Simulation summary

## NiFe2IrO6 (space group P-1)
DFT (r2SCAN) results
largest spin moment on one atom: 4.000 μB

## MgNiV4O8 (space group Cc)
DFT (r2SCAN) results
largest spin moment on one atom: 1.800 μB

## Nb2ZrTiO8 (space group Pmm2)
DFT (PBEsol) results
largest spin moment on one atom: 0.486 μB

## Hg2Mn3VO8 (space group P-1)
PBE+U results
largest spin moment on one atom: 4.570 μB